{"compound": "C16H26N2S2", "space_group": "No. 2", "method": "r2SCAN+rVV10", "magnitude of C_Q(S) [MHz]": 29.7, "highest S NQR frequency [MHz]": 16.4}
{"compound": "La3Pd2Au3", "space_group": "No. 63", "method": "r2SCAN meta-GGA", "ε′(633 nm)": -3.3, "imaginary part of the relative permittivity at 633 nm": 14}
{"compound": "CuP2TeO8", "space_group": "No. 11", "method": "r2SCAN meta-GGA", "electron effective mass [m₀]": 8.90}
{"compound": "CoSnSe3", "space_group": "No. 11", "method": "r2SCAN+rVV10", "calculated bandgap [eV]": 0.0}
{"compound": "La4RhPtAu2", "space_group": "No. 10", "method": "r2SCAN meta-GGA", "mean atomic volume [Å3/atom]": 28}
{"compound": "KNaNpSe3", "space_group": "No. 11", "method": "HSE06 hybrid DFT", "calculated bandgap [eV]": 1.8}
{"compound": "Nd2Ru3Ge5", "space_group": "No. 72", "method": "r2SCAN meta-GGA", "wavelength of the dip in reflectivity [nm]": 450, "dip reflectivity R_dip [%]": 41}
{"compound": "Zr4CoP", "space_group": "No. 124", "method": "r2SCAN meta-GGA", "Bader partial charge averaged over Zr sites [e]": 0.85, "Bader partial charge averaged over Co sites [e]": -1.79, "Bader partial charge averaged over P sites [e]": -1.61}
{"compound": "AgHI", "space_group": "No. 12", "method": "r2SCAN+rVV10", "conduction-band effective mass at 4° from the a axis [m₀]": 0.44, "b-axis electron effective mass [m₀]": 0.47, "electron mass 4° off the ab-plane normal [m₀]": 2.6}
{"compound": "Heusler Co2NbGa", "method": "r2SCAN meta-GGA", "elastic stiffness C11 [GPa]": 293, "elastic stiffness C12 [GPa]": 163, "elastic stiffness C44 [GPa]": 132}
{"compound": "InF3", "space_group": "Im-3", "method": "r2SCAN+SOC", "valence-band spin splitting [meV]": 0.00, "VB spin-splitting coefficient α [eV Å]": 0.00, "conduction-band spin splitting Δ_c [meV]": 0.00, "SOC-induced spin-splitting parameter α (conduction band) [eV Å]": 0.00}
{"compound": "KSmHP3O10", "space_group": "P-1", "method": "r2SCAN meta-GGA", "energy separation between the two highest valence bands [eV]": 0.09}
{"compound": "Sr3P2S8", "space_group": "No. 164", "method": "r2SCAN meta-GGA", "average Bader volume per Sr atom [Å3]": 19.8, "average Bader volume per P atom [Å3]": 9.1, "average Bader volume per S atom [Å3]": 29.2}
{"compound": "LiAl(NH2)4", "space_group": "No. 14", "method": "r2SCAN+rVV10", "Pugh's ratio B/G": 1.71, "P-wave velocity V_P [km/s]": 4.58, "shear-wave speed c_s [km/s]": 2.62, "Debye-averaged speed of sound [km/s]": 2.92, "Debye temperature T_D [K]": 427, "minimal lattice thermal conductivity (k_min) [W/mK]": 1.3}
{"compound": "Sc12Co6Bi", "space_group": "No. 204", "method": "r2SCAN meta-GGA", "ε′(633 nm)": 5.5, "imaginary part of the relative permittivity at 633 nm": 25}
{"compound": "Sc4AgAl", "space_group": "No. 12", "method": "r2SCAN meta-GGA", "DOS at E_F [per eV per atom]": 0.63}
{"compound": "YBi(PO4)2", "space_group": "No. 119", "method": "r2SCAN meta-GGA", "energy separation between the two highest valence bands [eV]": 0.66}
{"compound": "UMoO5", "space_group": "No. 54", "method": "r2SCAN+U", "average Bader volume per U atom [Å3]": 15.1, "average Bader volume per Mo atom [Å3]": 10.1, "average Bader volume per O atom [Å3]": 14.5}
{"compound": "Ca(BF4)F", "space_group": "No. 15", "method": "r2SCAN meta-GGA", "hole effective mass along [101] [m₀]": 5.8}
{"compound": "Co(NO3)2·2H2O", "space_group": "No. 14", "method": "r2SCAN+U+rVV10", "electron effective mass [m₀]": 8.00}
{"compound": "ZrPd5Sn", "space_group": "P4/mmm", "system": "119Sn Mössbauer spectrum", "method": "r2SCAN meta-GGA", "chemical isomer shift of tin relative to SnO2 or CaSnO3 [mm/s]": 1.66, "tin quadrupole splitting Δ [mm/s]": 0.29, "main component V_zz of the EFG tensor at Sn [×10²¹ V/m²]": -3.45, "Sn quadrupolar asymmetry parameter η_Q": 0.00}
{"compound": "YZr2Pd9", "space_group": "No. 123", "method": "r2SCAN meta-GGA", "E_form [eV atom⁻¹]": -0.9}
{"compound": "Ba4TeSeAt2", "space_group": "P2/m", "method": "r2SCAN+rVV10", "minimum Ba–Se interatomic distance [angstrom]": 3.25, "minimum Ba–Te interatomic distance [angstrom]": 3.38, "minimum Ba–At interatomic distance [angstrom]": 3.59}
{"compound": "Y2MoRu3", "space_group": "R-3m", "method": "r2SCAN meta-GGA", "net magnetization [T]": 0.082, "Fermi-level spin polarization [%]": -8}